First-principles data

1. clean Cu(111), C atom (bonded to 3 H and N; one of 6 alike) of intact adsorbed P(NMe2)3, coverage = 1.14/nm2: RPBE ΔSCF on r2SCAN+rVV10 geometries (remark: its lab check passed, but had no case like this; the hole is probably overscreened in this small cell) BE(C 1s) relative to the Fermi edge with single-line experimental calibration 285.63 eV
2. clean Co(0001), reaction OMe* → O* + CH3* (ligand's decomposition on a metal; following MeOH → OMe* + H), A = 0.84 nm² per surface cell: r2SCAN+rVV10 ZPE correction to the barrier -0.12 eV, zero-point correction to ΔE_rxn -0.13 eV
3. amorphous Si3N4 slab terminated by NH2 (4.3 nm⁻²) and NH (4.3 nm⁻²), F atom (bonded to Cl; accepting an H bond from N; one of 3 alike) of intact adsorbed ClF3, coverage = 0.86/nm2: HSE06 ΔSCF on r2SCAN+rVV10 geometries (remark: not checked against measurements; one small patch, and a learned potential made the glass; the surface is metastable, as it has a lower form; at best metastable, as a reacted form is lower; less sure, as electrons probably drifted into a level that the hole pulls down) core-level F 1s binding-energy shift relative to F bonded to Cl in gaseous ClF3, a mean over 3 such atoms -4.87 eV
4. Si(100)-(2×1), with one Cl on each dimer atom, one impact of a neutral 5 eV Cl atom, incident along the normal, aimed at a point 0.1 Å from the highest Si atom, on a line that passes 0.75 Å from Cl 1.9 Å above the top and 0.10 Å from Si at the top, slab at 0 K: RPBE on r2SCAN geometries (remark: not checked against measurements; one trajectory, not a mean) energy of the relaxed slab containing the Cl, plus the ejecta at rest, minus that of the untouched slab and the free projectile -0.57 eV
5. hydroxyl-terminated alpha-Al2O3(1-102) with 4.1 terminal and 4.1 bridging OH groups per square nanometer, C atom (bonded to H, N and C; one of 2 alike) of intact adsorbed pyridine, coverage = 0.82/nm2: HSE06 ΔSCF on r2SCAN+rVV10 geometries (remark: not checked against measurements) C 1s core-level shift relative to the C bonded to H, N and C in gas-phase pyridine -0.58 eV
6. amorphous indium gallium oxide with an atomic In:Ga ratio of 1:1, O atom (bonded to 1 In and 2 Ga; 3.81 Å from the defect) at interstitial H (charge -1; as a hydroxyl; nearest metals Ga at 2.3 Å, Ga at 2.5 Å, In at 2.5 Å, In at 3.2 Å and In at 3.2 Å): r²SCAN (remark: such values missed their lab check; a learned potential made the glass; metals trap two of the electrons, and in HSE06 such forms are almost never as stable as charge +1; includes a lasting rearrangement of the glass) oxygen-17 quadrupolar coupling C_Q 5.79 MHz, asymmetry parameter of the nuclear quadrupole interaction 0.25
7. Cu substituting for Si at the coincidence interface of tetragonal MoSi2(110) with Si-terminated 3C-SiC(111), one solute atom per 0.71 nm², matched at 4:9 surface cells, rotated by 0.1°, SiC strained by -2% and -2.3%: PBEsol (remark: the same calculation in r2SCAN missed its lab check; an idealized interface, with no sites tried inside the SiC) Rice-Wang strengthening energy per solute atom (positive = strengthening, negative = embrittling), solute remaining on the MoSi2 surface -0.60 eV
8. amorphous phase of In-Ga-Zn-O with 1:1:2 cation stoichiometry, O atom (bonded to 2 Ga and 1 Zn; 3.95 Å from the defect) at an O vacancy holding one H (charge +1; as H on metal; the missing O was bonded to 2 Ga and 1 Zn; nearest metals Ga at 1.7 Å, Zn at 2.1 Å, Ga at 2.4 Å, Zn at 3.5 Å and Zn at 3.6 Å): LAK on r2SCAN geometries (remark: such values missed their lab check; a learned potential made the glass) oxygen-17 quadrupolar coupling C_Q 5.33 MHz
9. ferroelectric LiNbO3 (space group R3c), interstitial K: HSE06 (remark: a lower state may be missing; the guest may have taken a host atom's site; this method missed its lab check on levels) emission FWHM at 300 K for hole capture in charge state 0 0.42 eV
10. monoclinic hafnium dioxide, Al incorporated on the Hf sublattice adjacent to Nb incorporated on the Hf sublattice (Al_Hf–Nb_Hf), charge -1, spin 1/2, about C1 symmetry, nucleus: Nb with 7 O at 2.02 to 2.25 Å, part of the defect and with the most spin: HSE06 (remark: transition-metal guests' couplings missed their lab check; much of the isotropic part may be the PAW potential's error; the PAW potential put a test molecule's isotropic part far off; the orbital term is left out, and may be large) ⁹³Nb principal hyperfine coupling constant of smallest magnitude -43.6 MHz, intermediate-magnitude principal value of the ⁹³Nb hyperfine tensor -310 MHz, largest-magnitude principal value of the ⁹³Nb hyperfine tensor -409 MHz, core contribution to the ⁹³Nb Fermi contact term -48.5 MHz
11. non-polar orthorhombic (Pbcn) Hf0.5Zr0.5O2 with N on 1.56% of the anion sites and F on 1.56% of the anion sites, fully relaxed, single Hf16Zr16O62NF SQS: PBEsol (remark: not checked against measurements) theoretical bandgap (counting any defect levels) 3.98 eV
12. reaction HI* → H* + I* on Al/Sc-terminated Al3Sc(111) precovered with 6.0 I per nm², in-plane cell area 1.16 nm²: rev-vdW-DF2 (remark: not checked against measurements) ΔE_r (each adsorbed species calculated separately) -1.23 eV
13. monoclinic HfO2(001) on amorphous SiO2, Si atom (bonded to 1 H at 1.46 Å and 3 O at 1.60 to 1.62 Å; bonded to the added H; 2.7 Å into the amorphous SiO2 from the interface) at interstitial H (charge -1; 4.1 Å into the amorphous SiO2 from the interface) in a stack: r2SCAN ΔSCF on HSE06 geometries (remark: atoms' shifts narrowly missed their lab check; one small model of the interface; the frozen core made Si's shifts 12% too large in test molecules) change in the same atom's Si 2p binding energy on introducing the defect -0.71 eV
14. gaseous SeCl(NHMe), name: chloro(methylamido)selenium: binary-encounter-Bethe (BEB) theory on G0W0 levels//ωB97X-D3(BJ) (remark: not checked against measurements) total electron impact ionisation cross-section at 10 eV 0.221 Å², total electron impact ionisation cross-section at 12 eV 0.911 Å², total electron impact ionisation cross-section at 15 eV 2.63 Å², total electron impact ionisation cross-section at 20 eV 5.70 Å², total electron impact ionisation cross-section at 30 eV 9.85 Å², total electron impact ionisation cross-section at 50 eV 13.0 Å²
15. diamond (carbon), substitutional Si impurity adjacent to the C self-interstitial (Si_C–C_i), charge +1, C1 but nearly Cs symmetry, local vibrational mode: the highest of 3, mainly a stretch of C-C: r²SCAN harmonic vibrational frequency shift on substituting ¹³C for the defect's ¹²C -36.3 cm^-1, ¹²C→¹³C isotope shift of the harmonic frequency for one C atom 1.30 Å from the defect's C -31.0 cm^-1
16. α-quartz SiO2 (space group P3221), S on O's site next to Zr on Si's site, net spin 1 μB at charge +3 and 0 μB at charge +2, in a metastable form at charge +2: r²SCAN (remark: it has rearranged away from the named sites; an unsure charge correction; one vibration describes it poorly; such barriers missed their lab check, and real ones can be far lower) height of the crossing point above the initial-state minimum in the configuration coordinate diagram, hole capture at q = +2 0.57 eV